compound  theory  remark  segregation energy, E_seg, with respect to the most stable bulk site in Ti (negative for attraction) [eV]
O grain-boundary diffusion in the (11-21)[1-100] symmetric tilt GB of HCP Ti  DFT (PBEsol)  the same calculation in r2SCAN missed its lab check  0.01